Calculated properties

1. p(2×2) asymmetric-dimer reconstruction of clean Si(100), surface Si atom (bonded to 3 Si, and to O of the adsorbate; 0.5 Å below the adsorbate-free surface's top heavy atom) beside intact adsorbed EtOH, coverage 0.85 per nm²: r²SCAN+rVV10 shortest bond length Si-Si 2.35 Å, longest bond length Si-Si 2.39 Å, bond length Si-O (to the adsorbate) 1.89 Å